Simulation summary

Within PBEsol, a (10-10) slab of Sr2CaO3 (strontium calcium oxide) (space group P-3m1) (12.3 Å thick film) is found to have a computed minimum direct band gap of 1.416 eV.
intermetallic FeCoNi2Pt4 (space group I4/mmm) was studied in r²SCAN, where its bulk elastic modulus equals 230 GPa.